Simulation summary

Formula; Symmetry; Method; Empirically estimated Vickers hardness [GPa]; Polycrystalline longitudinal sound velocity [km s⁻¹]; vt (polycrystal) [km s⁻¹]; Debye temperature (elastic) [K]
GaAl3Sb2As2; Pmm2; HSE06; 5.788; 5.141; 2.970; 331.4